DFT results

r2SCAN predicts that neutral $\mathrm{Ni_{Zn}}$ in tetragonal ZnNiFe$_2$N (space group P4/mmm) (30-site supercell) has a DOS near E$_F$ (about ±0.4 eV) of 0.559 states/eV per atom, a near-E$_F$ spin polarization of -58.12 %, a total magnetic moment per cell of 31.98 μB and a maximum site-projected spin moment of 2.555 μB. PBEsol gives the (100) surface of CaPbO3 (space group Pnma) (5.9 Å film) an IP of 5.75 eV. HSE06 predicts that trigonal PtCo(10$\bar{1}$0) (space group P$\bar{3}$m1) (t$_{film}$ = 4.6 Å) (remark: doubtful: the cells may differ in a second way, such as a distortion that only some of them made, so their differences needn't come from the stated change) has a DOS near E$_F$ (about ±0.2 eV) of 0.315 states/eV per atom, a near-E$_F$ spin polarization of -11.77 % and a maximum site-projected spin moment of 2.243 μB. SevenNet-0 (machine-learned potential) gives cubic Au$_4$PtU (space group F$\bar{4}$3m) a cell volume per atom of 19.8 Å³/atom. LDA gives $\mathrm{In_{Mg}}$ in cubic YLaMg$_4$ (space group F$\bar{4}$3m) (1 in every 32 substituted) (remark: doubtful: it includes the strain energy of another functional's geometry) a substitution energy E$_{sub}$ of -0.90 eV. r2SCAN gives a neutral Cu vacancy (site 2 of 2) in Cu3SiTe4 (space group I-42m) (32-atom cell) an average outward relaxation of the first-neighbor shell around the defect of -0.103 angstrom and a largest displacement of a host atom of 0.107 angstrom. MS0 predicts that cubic MnK$_2$H$_6$(110) (space group Fm$\bar{3}$m) (t$_{film}$ = 11.4 Å) has an electron affinity χ of 2.76 eV. SevenNet-l3i5 (machine-learned potential) predicts that tetragonal Al$_3$CuRu$_2$(100) (space group P4/nmm) (t$_{film}$ = 4.2 Å) has a surface formation energy of 1.72 J/m². r2SCAN+SOC predicts that Ba substituting for Sr in SrMg2Pd (space group Cmcm) (1 in 8) has a DOS near E$_F$ (about ±0.4 eV) of 0.533 states/eV per atom. r2SCAN predicts that rhombohedral Zn$_3$HgCd$_3$S$_7$ (space group R3m) has a unit-cell parameter a of 3.994 angstrom and a unit-cell parameter c of 69.56 angstrom. HSE06 predicts that rhombohedral Bi$_2$ScLaO$_6$ (space group R3) has a computed largest energy gap near the Fermi level of 4.183 eV and a computed highest occupied to lowest unoccupied eigenvalue gap of 4.183 eV. r2SCAN predicts that monoclinic BiAu$_6$In$_3$Sb$_2$ (space group Cm) has a formation energy of -0.10 eV per atom. PET-OMat-S (machine-learned potential) gives tetragonal HfBa$_2$S$_2$Se$_2$(001) (space group I4/mmm) (t$_{film}$ = 16.2 Å) a surface formation energy of 0.23 J/m². r2SCAN-L gives neutral $\mathrm{V_{Zr}}$ (site 3 of 3) in triclinic Zr$_5$HfC$_5$ (space group P$\bar{1}$) (33-atom cell, μ$_i$ = μ$_i$(pure element)) (remark: doubtful: it includes the strain energy of another functional's geometry) an energy of formation of 6.13 eV. PBEsol gives tetragonal Mn$_5$Nb$_4$Zr(110) (space group P4/mmm) (t$_{film}$ = 4.3 Å) (remark: doubtful) a DOS near E$_F$ (about ±0.2 eV) of 1.421 states/eV per atom. rev-vdW-DF2 predicts that an isolated sheet of monoclinic SnZrSSe$_3$ (space group Pm) (number of layers: 1) has a formation energy of -0.80 eV per atom. PBEsol predicts that Y3MnAl3Ge2 (space group P-62m) has a formation energy of -0.68 eV per atom. rev-vdW-DF2 predicts that orthorhombic RuWO$_4$(100) (space group Cmmm) (t$_{film}$ = 13.5 Å) has a computed E$_g$ of 0.00 eV. r2SCAN predicts that orthorhombic ZnNi$_2$Ca$_2$ (space group Immm) has a DOS near E$_F$ (about ±0.2 eV) of 0.504 states/eV per atom. PBEsol gives hexagonal AuYO$_2$(10$\bar{1}$0) (space group P6$_3$/mmc) (t$_{film}$ = 15.3 Å) an electron affinity χ of 2.90 eV. PBEsol gives tetragonal Pt$_9$RuMg$_2$ (space group P4/mmm) a DOS near E$_F$ (about ±0.4 eV) of 0.960 states/eV per atom. r2SCAN gives trigonal CoScCs$_2$Br$_6$(10$\bar{1}$0) (space group P$\bar{3}$m1) (t$_{film}$ = 6.6 Å) a surface formation energy of 0.12 J/m². HSE06 gives trigonal GaB$_2$P$_2$Sb (space group P3m1) a computed min. direct gap of 1.199 eV and a directional harmonic mean hole mass ⟨1/m$_h$*⟩⁻¹ of 0.239 m0. HSEsol gives the (110) surface of Y5Bi4S (space group I4/m) (20.4 Å film) a DOS near E$_F$ (about ±0.2 eV) of 0.252 states/eV per atom. r2SCAN+rVV10 predicts that BaCuCoF6 (space group C2) has a maximum site-projected spin moment of 2.711 μB. r2SCAN gives trigonal PtRbCsC$_2$(11$\bar{2}$0) (space group P3m1) (t$_{film}$ = 11.0 Å) an IP of 1.88 eV. r2SCAN gives tetragonal CoRh(110) (space group I4$_1$/amd) (t$_{film}$ = 9.0 Å) a magnetization M of 1.52 μB/atom. HSE06 gives tetragonal VWO$_4$(110) (space group I4$_1$md) (t$_{film}$ = 9.4 Å) an IP of 5.81 eV. PET-OMat-S (machine-learned potential) gives S substituting for As in Zn2Si2P3As (space group C2) (1 in 4) a substitution energy E$_{sub}$ of -0.12 eV. PBEsol predicts that a (10-10) film of La6GaSn2 (about 7 Å thick (on the ordered crystal's own axes), with Sc for the outermost La) has a mean distance to the closest neighbouring atom of 3.020 angstrom, a z$_{max}$ − z$_{min}$ of the atomic positions of 4.395 angstrom and a nearest-neighbour separation between a substitutional atom and the host film of 2.964 angstrom. r2SCAN+SOC gives $\mathrm{W_{Cu}}$ in L12 Cu$_3$Au (1 in every 24 substituted) a substitution energy E$_{sub}$ of 2.40 eV. TM gives Be substituting for Sn (site 2 of 2) in SnS2 (space group R-3m) (1 in 12) a computed largest energy gap near the Fermi level of 1.179 eV and a computed highest occupied to lowest unoccupied eigenvalue gap of 1.179 eV. Measurements on undoped SnS2 (P-3m1) find a band gap of 2.17 eV.